First-principles data

A surface Y atom (bonded to 5 O and F; 1.2 Å below the surface's top heavy atom; one of 7 alike) of fluorinated bixbyite Y2O3(111), with 3.1 bridging F per nm² was studied in r²SCAN+rVV10, where its shortest bond length Y-O equals 2.21 Å, its longest bond length Y-O equals 2.34 Å and its bond length Y-F equals 2.39 Å. Within r²SCAN on HSE06 geometries, As on Si's site next to Ge on Si's site in α-quartz SiO2 (space group P3221) (charge 0, spin 1/2, about C1 symmetry, nucleus: O with 1 Ge at 1.75 Å and 1 As at 1.86 Å, 1.86 Å from the atom with the most spin) (remark: this charge is never the stable one) is found to have a quadrupole coupling eQVzz/h of ¹⁷O of 6.72 MHz and a net spin on the atom (in its Voronoi cell) of 0.289 electrons. the fcc Cu(111) / W-terminated W5Si3-type W5Si3(110) junction (bottom → top, 12:2 surface cells, ε_max = 1.8%, close-packed rows ∥) was studied in DFT-PBEsol (remark: the same calculation in r2SCAN missed its lab check; an idealized interface; a lower structure may exist), where its work of adhesion (between the lower Cu and the upper W5Si3) equals 3.81 J/m². Within ωB97M-V//ωB97X-D3(BJ), gaseous NFBr (name: bromofluoronitrogen) (remark: not checked against measurements; spin-contaminated) is found to have an anion vertical detachment energy (the anion is in loosely held pieces) of 3.24 eV. the reaction cyclo[CH2CH2CH2CH2CH2CH2]* → cyclo[CH2CH2CH2CH2CH2CH]* + H* on Ru(0001) was studied in RPBE//rev-vdW-DF2 (remark: not checked against measurements), where its reaction energy (each species adsorbed separately) equals 0.28 eV. the reaction cyclo[CH(SiH)CHCHCHCH]* → (Cp)* + SiH* on Si-terminated ZrSi2(021) (axes c < a < b) was studied in r²SCAN+rVV10//rev-vdW-DF2 (remark: not checked against measurements), where its reaction energy (each species adsorbed separately) equals -0.48 eV. An O atom (bonded to 1 In and 2 Ga at 1.83 to 2.27 Å) in amorphous In-Ga oxide (In:Ga = 1:1) (defect-free, quenched sample 2) was studied in HSE06 on r²SCAN geometries (remark: such values missed their lab check; a learned potential made the glass), where its quadrupole coupling C_Q of ¹⁷O equals 4.35 MHz. Within transition-state theory on r²SCAN+rVV10, the reaction C4H9S* → C4H8 + S* + H* at a full inhibitor layer of butanethiol (bound by BuSH + OH* → C4H9S* + H2O; 3.0 per nm²) on hydroxylated m-ZrO2(-111) with 4.5 × 10¹⁴ bridging OH/cm² (1.33 nm² supercell) (remark: this method missed its lab check on layers' densities and losses; with estimated vibrations) is found to have a log10 of the prefactor of the forward reaction in s⁻¹ (250 °C) of 13.2 and a log10 of the rate constant of the forward reaction in s⁻¹ (250 °C) of -7.7. a free-standing (010) film of 6 cation layers cut from antipolar orthorhombic (Pbca) HfO2 (indexed on a 10.0 × 5.2 × 5.0 Å cell, at -3% biaxial strain, bare) was studied in r²SCAN+rVV10 (remark: not checked against measurements), where its mean bond length of O bound to 2 cations (at the surface) equals 1.99 Å, its mean Bader charge of O bound to 2 cations (at the surface) equals -1.26 e, its mean bond length of O bound to 3 cations (at the surface) equals 2.03 Å, its mean Bader charge of O bound to 3 cations (at the surface) equals -1.29 e, its mean bond length of O bound to 4 cations (at the surface) equals 2.17 Å and its mean Bader charge of O bound to 4 cations (at the surface) equals -1.32 e. Within scalar-relativistic LDA, the gallium–cadmium neutral-atom pair in isolation (lowest electronic state found, head-on collision, vs. center-of-mass energy) (remark: not checked against measurements) is found to have a distance of closest approach (at 1000 eV) of 0.629 Å and a distance of closest approach (at 3000 eV) of 0.4546 Å. Within r²SCAN+rVV10, a single Pt adatom on free-standing monolayer h-BN with an H-terminated six-atom ring vacancy (6 rim atoms, one H each) (remark: not checked against measurements; a trap on the path costs more to leave; the highest hop lies on one face, not in the crossing) is found to have a barrier to pass through the sheet from where it lands of 0.57 eV. Within r²SCAN ΔSCF, an Al atom (bonded to 8 Ti at 2.65 to 2.92 Å and 1 Hf at 3.13 Å; in the electrode's outer plane) in a stack of Ti3AlC(001)/a-HfO2/Ti3AlC(001) stack (remark: atoms' shifts narrowly missed their lab check; one small model of the interface; the stack's own moments are left out) is found to have a core-level Al 2p binding energy (from the Fermi level, calibrated to one measured line) of 71.78 eV. Within optB88-vdW//rev-vdW-DF2, SiClF3* -> SiF3* + Cl* on δ-Ni2Si(100) with Ni termination, in the b < a < c setting (remark: the same calculation in rev-vdW-DF2 missed its lab check) is found to have an activation barrier from the adsorbed reactant of 0.37 eV and an energy of the transition state relative to the gas-phase reactant of -0.18 eV. the aqueous half-reaction [Cu(NH3)2(H2O)4]²⁺ + e⁻ ⇌ [Cu(NH3)2]⁺ + 4 H2O was studied in r²SCAN-D4/SMD//B3LYP-D4 with no outer waters and a literature proton hydration energy (remark: the same calculation in ωB97M-V/SMD missed its lab check; the method's mean absolute error on like measurements is 0.26 V), where its standard reduction potential vs SHE equals 0.47 V. Within harmonic transition-state theory on optB88-vdW//rev-vdW-DF2, the reaction Al(CH3)2(Cp)* → Al(CH3)(Cp)* + CH3* on Al-terminated Al3Ti(110) (remark: the same calculation in rev-vdW-DF2 missed its lab check on barriers; no saddle was found on the path; a reactant or product has no intact minimum) is found to have a log10 of the backward rate constant in s⁻¹ (300 °C, per site at unit coverages) of 10.8. Within transition-state theory with Eckart tunneling on PW6B95-D3(BJ)//ωB97X-D3(BJ), the gas-phase reaction CH3CH2OH + cyclo[OSiH2OSiH2OSiH2] → CH3CH2OSiH2OSiH2OSiH2OH (second reactant: a molecular model of a siloxane ring of three Si; surface modeled: silica) (remark: not checked against measurements) is found to have a log10 of the rate constant in cm³ molecule⁻¹ s⁻¹ (100 °C, high-pressure limit) of -26.3, a log10 of the rate constant in cm³ molecule⁻¹ s⁻¹ (200 °C, high-pressure limit) of -23.9, a log10 of the rate constant in cm³ molecule⁻¹ s⁻¹ (300 °C, high-pressure limit) of -22.2 and a log10 of the rate constant in cm³ molecule⁻¹ s⁻¹ (400 °C, high-pressure limit) of -21.0. Within DFT (r2SCAN), oxygen vacancy in amorphous In–Ga–Zn–O (In:Ga:Zn = 3:2:1) (site-averaged, O coordination: 1 In + 1 Ga + 2 Zn) (remark: a learned potential made the glass; not checked against measurements) is found to have an energy relative to the average O site (charge +2) of 0.08 eV. Within RPBE on r²SCAN geometries, Mo on Ta's site in TiTaN2 (space group I41/amd) (an ordered alloy) (remark: not checked against measurements) is found to have a solution energy (against bulk Mo and bulk Ta) of 1.43 eV. An O atom (bonded to 1 Si at 1.60 Å and 1 Hf at 1.96 Å with an angle of 131°; 5.5 Å from the defect's centre; 0.6 Å into the amorphous SiO2 from the interface) at interstitial H (charge -1; 0.8 Å into the amorphous SiO2 from the interface) in a stack of m-HfO2(001) on a-SiO2 was studied in HSE06 ΔSCF (remark: atoms' shifts narrowly missed their lab check; one small model of the interface; includes this model's interface dipole), where its core-level O 1s binding-energy shift (relative to the mean line inside the monoclinic HfO2 without the defect) equals -0.34 eV. Within DFT-PBEsol, wurtzite AlN with a Sc cation site fraction of 33.3% and every dopant column along c fully occupied (no applied stress or strain, Al32Sc16N48 cell, mono-domain) is found to have a piezoelectric constant d33 of 23.6 pm/V, a piezoelectric constant d31 of -8.6 pm/V, a piezoelectric constant d15 of -2.8 pm/V and a piezoelectric constant d33,f of a clamped film (along c) of 12.47 pm/V. Within LAK on r²SCAN geometries, an O atom (bonded to 3 In and 1 Ga; 2.54 Å from the defect) at an O vacancy holding two H (charge 0; as two H on metals; the missing O was bonded to 4 In; nearest metals In at 1.9 Å, In at 2.2 Å, In at 2.4 Å, In at 2.4 Å and Ga at 3.4 Å) in amorphous In-Ga-Zn-O (In:Ga:Zn = 3:1:2) (remark: such values missed their lab check; a learned potential made the glass) is found to have a quadrupole coupling C_Q of ¹⁷O of -2.43 MHz. Within r²SCAN+rVV10, P42/nmc tetragonal HfO2, Al on 12.5% of cation sites, compensating O vacancies on 3.12% of O sites (in-plane lattice fixed to the polar phase's (111) plane at +2% biaxial strain, most stable orientation of this phase, one Hf28Al4O62 special quasirandom structure) (remark: the tetragonal cell is distorted, and is tetragonal only on average) is found to have an effective coordination number of Al of 4.5, a mean bond length of Al of 1.829 Å, an effective coordination number of Hf of 6.3, a mean bond length of Hf of 2.120 Å, an effective coordination number of O of 3.0 and a mean bond length of O of 2.072 Å. MoCl5 adsorbed on amorphous Si3N4 with 4.3×10¹⁴ cm⁻² NH2 and 4.3×10¹⁴ cm⁻² NH (1.16 nm² supercell) was studied in transition-state theory on r²SCAN+rVV10 (remark: not checked against measurements; includes a surface proton's move; one patch of a glass that a learned potential made; the slab has a lower form), where its Arrhenius activation energy of molecular desorption (250 °C) equals 2.36 eV, its log10 of the prefactor of molecular desorption in s⁻¹ (250 °C) equals 18.5, its log10 of the rate constant of molecular desorption in s⁻¹ (150 °C) equals -9.7, its log10 of the rate constant of molecular desorption in s⁻¹ (250 °C) equals -4.3, its log10 of the rate constant of molecular desorption in s⁻¹ (350 °C) equals -0.6 and its log10 of the rate constant of molecular desorption in s⁻¹ (450 °C) equals 2.0. the electron-induced heterolysis Ta(NH2)5 → Ta(NH2)4⁺ + NH2⁻ in the gas phase was studied in r²SCAN-D4//ωB97X-D3(BJ) (remark: not checked against measurements), where its thermochemical threshold energy at 0 K equals 7.84 eV. The etch step F2(g) → F (on a further Si and a further Si) + F (on the site's neighbour Si), with the surface's Si-Si parted (the first reaction of F2 near the C-Si back bond of (*Si)2(*SiF)CF; C in place of the reacting Si atom) on (2×1)-reconstructed Si(100) surface with each dimer atom capped by a single F (1.18 nm² surface cell) was studied in r²SCAN+rVV10 (remark: not checked against measurements), where its adsorption energy before reaction (negative if bound) equals -0.17 eV and its reaction energy (from the separated reactants to the product) equals -6.15 eV. Si on Zn's site in wurtzite ZnO (space group P63mc) (charge +2, no free-carrier scattering, 1e20 defects/cm³) was studied in r²SCAN + T-matrix and Boltzmann transport (remark: this method missed its lab check on dopants that give free carriers; the defect's scattering is probably a little low), where its mean phonon-defect scattering rate from the force-constant change alone (1.5 THz) equals 1.7 ns⁻¹, its mean phonon-defect scattering rate from the force-constant change alone (2 THz) equals 5.7 ns⁻¹, its mean phonon-defect scattering rate from the force-constant change alone (3 THz) equals 64 ns⁻¹ and its mean phonon-defect scattering rate from the force-constant change alone (4 THz) equals 74 ns⁻¹. A vacancy of N next to interstitial H in wurtzite AlN (space group P63mc) (charge -1, spin 1/2, about C1 symmetry, nucleus: Al with 3 N at 1.90 to 1.92 Å, with the most spin) was studied in hybrid DFT (HSE06) (remark: the isotropic part lacks core polarization), where its principal ²⁷Al hyperfine value (smallest in size) equals 236 MHz, its principal ²⁷Al hyperfine value (middle in size) equals 239 MHz and its principal ²⁷Al hyperfine value (largest in size) equals 290 MHz. Within DFT (r2SCAN), Li/Hf co-substituted wurtzite GaN with cation-site fractions of 2.08% Li and 4.17% Hf (fully relaxed, single Ga45Hf2LiN48 SQS) (remark: not checked against measurements) is found to have a longitudinal sound speed along c at open circuit of 7.67 km/s. the reaction Ir(acac)3* → Ir(CH3C(O)CHC(CH2)O)(acac)2* + H* on Al/Ir-terminated IrAl(110) (acac: acetylacetonate) was studied in rev-vdW-DF2, where its C-H distance in the transition state (breaking bond) equals 1.38 Å, its magnitude of the transition state's imaginary frequency (rigid slab) equals 596 cm-1, its net Bader charge on the adsorbate in the transition state equals -0.50 e and its zero-point correction to the forward barrier equals -0.12 eV. Within RPBE//r²SCAN+rVV10, a neutral Mg atom on In's site in clean InN(0001)-2×2 with In adatoms (1.30 nm² cell) (remark: r2SCAN+rVV10 missed its lab check; its electronic state is in doubt; the polar slab has an unscreened field) is found to have a segregation energy from the fifth atomic layer to an adatom's place (negative if favourable) of 1.41 eV, a segregation energy from the fifth atomic layer to the top atomic layer (a threefold site) (negative if favourable) of -0.48 eV and a segregation energy from the fifth atomic layer to the third atomic layer (negative if favourable) of -0.23 eV. Within HSE06//r²SCAN+rVV10, the reaction O(surface) + 2 HCl(g) → 2 Cl(surface) + H2O(g) on TiO2(110) (rutile, initially clean) following 1:2 O-to-Cl exchange of 1.7 O/nm² (1.15 nm² surface cell) (remark: not checked against measurements; a rebuilt layer, which a real surface needn't reach; sensitive to the slab's thickness) is found to have a mean reaction energy (from zero up to this coverage) of -0.94 eV and a mean reaction energy (from 0.9 per nm² up to this coverage) of -0.85 eV. Within HSE06 + Boltzmann transport with a constant mean free path, AlNiHf (space group P-62m) (crystal structure from r2SCAN) (remark: the same calculation in r2SCAN missed its lab check; so anisotropic that a polycrystal's value can lie far from the mean) is found to have an apparent carrier density from the size of the mean Hall coefficient at 295 K of 0.129 ×10²² cm⁻³.